First-principles data

At the r2SCAN+SOC level, Cs2TcH9 in P-62m, hexagonal shows a r2SCAN band gap with spin-orbit coupling of 5.01 eV. At the r2SCAN+SOC level, Ba3SiO5 in P-43m shows a r2SCAN band gap with spin-orbit coupling of 3.44 eV. At the r2SCAN+SOC level, Cs3AgMg2Br8 in P-3m1, trigonal shows a r2SCAN band gap with spin-orbit coupling of 3.65 eV. At the r2SCAN+SOC level, IrBiAs in P21/c shows a r2SCAN band gap with spin-orbit coupling of 0.16 eV.